Calculations on the (11-20) ZnCdSSe surface [R3m] (12.0 Å thick film) with r²SCAN+D3(BJ) yield an electron affinity of 4.0 eV.
Calculations on a (10-11) film of LiNbO3 (about 9 Å thick, with S for the outermost O) with PBE yield an electron affinity of 4.5 eV.
With PBEsol, we obtain for the (110) Zn3SO2 surface [Cmc2_1] (15.3 Å thick film) an electron affinity of 4.8 eV.
Calculations on the (11-20) surface of Li2BiNbO6 [R-3] (7.7 Å film) with vdW-DF-cx yield an electron affinity of 6.0 eV.
With r²SCAN, we obtain for the (100) In3P2As surface [Imm2] (4.2 Å thick film) an electron affinity of 3.5 eV.
With r²SCAN, we obtain for the (11-20) Pb2SSe surface [R-3m] (4.2 Å thick film) an electron affinity of 3.0 eV.
Calculations on the (010) GaInN2 surface [Cm] (6.7 Å thick film) with vdW-DF2 yield an electron affinity of 4.8 eV.
Calculations on a (110) slab of orthorhombic tridymite (SiO2) [C222_1] (4.4 Å thick film) with LDA yield an electron affinity of 2.3 eV. In the lab, SiO2 (amorphous) shows an electron affinity of 0.9 eV (298 K).